Calculated properties

| Formula | Symmetry | Case | Functional | Remark | Log10 of the solubility in H atoms per host atom (100 °C) | Log10 of the solubility in H atoms per host atom (400 °C) | Log10 of the solubility in H atoms per host atom (800 °C) |
|---|---|---|---|---|---|---|---|
| Ta5N6 | P63/mcm | H interstitial defect (H_{i}), P_H2 = 1 bar, solid solution only, compounds not considered | PBEsol on rescaled r2SCAN geometries | not checked against measurements; the real crystal is probably full of vacancies, unlike this ideal one | -15.0 | -10.0 | -7.8 |